crystal; system; method; remark; 0 K thermochemical limit for the reaction [eV]
ZnH + H⁺ + 2e⁻ channel in the electron ionization of gas-phase ZnH2; -; CCSD(T)//ωB97X-D3(BJ); not checked against measurements; 16.98
gas-phase dissociative ionization e⁻ + Ru(allyl)Cl(CO)2 → Ru(allyl)Cl(CO) + CO⁺ + 2 e⁻; -; B2GP-PLYP-D3(BJ)//ωB97X-D3(BJ); not checked against measurements; 15.24
gas-phase ion-pair formation e⁻ + InH2(NHtBu) → InH2⁻ + NHtBu⁺ (rearranged) + e⁻; -; r²SCAN-D4//ωB97X-D3(BJ); not checked against measurements; 6.53
gas-phase ion-pair formation e⁻ + ZrCp(OH)3 → ZrCp(OH)2⁺ + OH⁻ + e⁻; -; r²SCAN-D4//ωB97X-D3(BJ); not checked against measurements; 9.32
the gas-phase dissociative electron attachment e⁻ + SnH2Br2 → SnHBr2⁻ + H; -; r²SCAN-D4//ωB97X-D3(BJ); not checked against measurements; -0.36
gas-phase dissociative ionization e⁻ + AlMe(NHMe) → AlMe⁺ + NHMe + 2 e⁻; -; ωB97M-V//ωB97X-D3(BJ); not checked against measurements; 10.24
gas-phase ion-pair formation e⁻ + Mo(cod)(CO)3 → Mo(cod)(CO)2⁻ + CO⁺ + e⁻; cod: 1,5-cyclooctadiene; ωB97M-V//ωB97X-D3(BJ); not checked against measurements; 14.98
the gas-phase dissociative ionization e⁻ + AlBr3(thf) → AlBr2(thf)⁺ + Br + 2 e⁻; thf: tetrahydrofuran; ωB97M-V//ωB97X-D3(BJ); not checked against measurements; 10.12